Simulation summary

hydroxylated α-Al2O3(0001), with 15.3 bridging OH per nm², N atom (bonded to C and Ta; accepting an H bond from O) of intact adsorbed Ta(NtBu)(NMe2)3, coverage 0.73 per nm² by r²SCAN+rVV10 => d_N-C 1.45 Å, d_N-Ta 1.80 Å, acceptor···H separation in the H bond accepted from O–H 2.22 Å, height above the topmost non-hydrogen atom of the adsorbate-free surface 2.8 Å